rutile NbO2 in P42/mnm
functional: PBEsol
density of states within about 0.4 eV of the Fermi level: 0.466 states/eV per atom